Calculations on a Zn atom (bonded to 4 O at 1.94 to 2.02 Å) in amorphous InZnO_x (In/Zn = 1/2) (defect-free, quenched sample 4) with r²SCAN with semicore states (remark: such values missed their lab check; a learned potential made the glass) yield a ⁶⁷Zn NMR quadrupolar coupling parameter C_Q of 14.9 MHz.
Calculations on a Zn atom (bonded to 4 O; 2.74 Å from the defect) at interstitial H (charge +1; as a hydroxyl; nearest metals Zn at 2.4 Å, Zn at 2.4 Å, Zn at 2.5 Å, In at 2.7 Å and Zn at 2.7 Å) in amorphous In-Zn oxide (In:Zn = 1:5) with r2SCAN (remark: such values missed their lab check; a learned potential made the glass) yield a ⁶⁷Zn NMR quadrupolar coupling parameter C_Q of 12.7 MHz and an asymmetry η_Q of the quadrupole coupling tensor of 0.53.
Calculations on a Zn atom (bonded to 4 O at 1.90 to 2.04 Å) in amorphous GaZnO_x (Ga/Zn = 1/2) (defect-free, quenched sample 4) with LAK on r²SCAN geometries (remark: such values missed their lab check; a learned potential made the glass; the sign means little, as η is near 1) yield a ⁶⁷Zn NMR quadrupolar coupling parameter C_Q of 24.5 MHz.
With r2SCAN, we obtain for a Zn atom (neighbours O at 1.92, 1.93 and 1.94 Å; nearest metal In at 2.83 Å; 2.1 Å from the defect) at an O vacancy (charge +2; the missing O was bonded to 2 In and 2 Zn; nearest metals Zn at 2.1 Å, In at 2.4 Å, Zn at 2.5 Å, In at 2.7 Å and In at 3.2 Å) in amorphous InZnO_x (In/Zn = 2/1) (remark: such values missed their lab check; a learned potential made the glass) a ⁶⁷Zn NMR quadrupolar coupling parameter C_Q of 46.4 MHz and an asymmetry η_Q of the quadrupole coupling tensor of 0.24.
With LAK on r²SCAN geometries, we obtain for a Zn atom (bonded to 4 O; to 5 O without the defect; 3.43 Å from the defect) at an O vacancy (charge +2; the missing O was bonded to 1 Ga and 3 Zn; nearest metals Zn at 2.2 Å, Ga at 2.3 Å, Zn at 2.5 Å, Zn at 2.6 Å and Ga at 3.1 Å) in non-crystalline In–Ga–Zn oxide with [In]:[Ga]:[Zn] = 1:3:6 (remark: such values missed their lab check; a learned potential made the glass; includes a lasting rearrangement of the glass) a ⁶⁷Zn NMR quadrupolar coupling parameter C_Q of 21.6 MHz.
Calculations on a Zn atom (with a share of the trapped electrons; neighbours O at 1.89, 1.93 and 2.18 Å; nearest metal Ga at 2.40 Å; 4.86 Å from the defect) at interstitial H (charge -1; as a hydroxyl; nearest metals Zn at 2.4 Å, Ga at 2.4 Å, Zn at 2.4 Å, Zn at 2.6 Å and Ga at 3.2 Å) in amorphous GaZnO_x (Ga/Zn = 1/1) with r2SCAN (remark: such values missed their lab check; a learned potential made the glass; metals trap two of the electrons; includes a lasting rearrangement of the glass) yield a ⁶⁷Zn NMR quadrupolar coupling parameter C_Q of 27.7 MHz and an asymmetry η_Q of the quadrupole coupling tensor of 0.35.
Calculations on a Zn atom (bonded to 5 O; 3.52 Å from the defect) at interstitial H (charge +1; as a hydroxyl; nearest metals Ga at 2.4 Å, Zn at 2.4 Å, Ga at 2.9 Å, Zn at 3.0 Å and In at 3.3 Å) in non-crystalline In–Ga–Zn oxide with [In]:[Ga]:[Zn] = 2:1:2 with LAK on r²SCAN geometries (remark: such values missed their lab check; a learned potential made the glass) yield a ⁶⁷Zn NMR quadrupolar coupling parameter C_Q of -14.5 MHz.
With LAK on r²SCAN geometries, we obtain for a Zn atom (bonded to 4 O; 2.51 Å from the defect) at interstitial H (charge -1; as H on metal; nearest metals In at 1.8 Å, Ga at 1.9 Å, Zn at 2.5 Å, Zn at 3.2 Å and In at 3.3 Å) in non-crystalline In–Ga–Zn oxide with [In]:[Ga]:[Zn] = 2:1:3 (remark: such values missed their lab check; a learned potential made the glass; usually not the lowest form at this charge; includes a lasting rearrangement of the glass) a ⁶⁷Zn NMR quadrupolar coupling parameter C_Q of 22.8 MHz.
With LAK on r²SCAN geometries, we obtain for a Zn atom (bonded to 4 O and 1 H; to 4 O without the defect; 2.22 Å from the defect) at interstitial H (charge -1; as H on metal; nearest metals Zn at 1.7 Å, Zn at 1.7 Å, Zn at 2.2 Å, Zn at 2.8 Å and Zn at 3.4 Å) in amorphous GaZnO_x (Ga/Zn = 1/5) (remark: such values missed their lab check; a learned potential made the glass; usually not the lowest form at this charge; the sign means little, as η is near 1) a ⁶⁷Zn NMR quadrupolar coupling parameter C_Q of -24.8 MHz.
With LAK on r²SCAN geometries, we obtain for a Zn atom (bonded to 4 O at 2.00 to 2.08 Å) in amorphous InZnO_x (In/Zn = 1/3) (defect-free, quenched sample 5) (remark: such values missed their lab check; a learned potential made the glass) a ⁶⁷Zn NMR quadrupolar coupling parameter C_Q of 13.3 MHz.
With HSE06 on r²SCAN geometries, we obtain for a Zn atom (with a share of the trapped electrons; neighbours O at 1.95, 1.96 and 2.05 Å; nearest metal Ga at 2.65 Å; 1.91 Å from the defect) at an O vacancy holding one H (charge -1; as H on metal; the missing O was bonded to 1 In, 1 Ga and 2 Zn; nearest metals Ga at 1.5 Å, Zn at 1.9 Å, In at 2.0 Å, Zn at 2.7 Å and Zn at 2.8 Å) in non-crystalline In–Ga–Zn oxide with [In]:[Ga]:[Zn] = 5:1:6 (remark: such values missed their lab check; a learned potential made the glass; it may ionize in a larger cell; metals trap two of the electrons, and in HSE06 such forms are almost never as stable as charge +1) a ⁶⁷Zn NMR quadrupolar coupling parameter C_Q of -17.3 MHz and an asymmetry η_Q of the quadrupole coupling tensor of 0.55.
Calculations on a Zn atom (bonded to 3 O; to 4 O without the defect; 1.86 Å from the defect) at an O vacancy (charge 0; the missing O was bonded to 1 In, 1 Ga and 2 Zn; nearest metals In at 1.7 Å, Zn at 1.9 Å, Zn at 2.2 Å, Ga at 2.6 Å and In at 3.6 Å) in non-crystalline In–Ga–Zn oxide with [In]:[Ga]:[Zn] = 3:2:1 with HSE06 on r²SCAN geometries (remark: such values missed their lab check; a learned potential made the glass; includes a lasting rearrangement of the glass) yield a ⁶⁷Zn NMR quadrupolar coupling parameter C_Q of 19.7 MHz.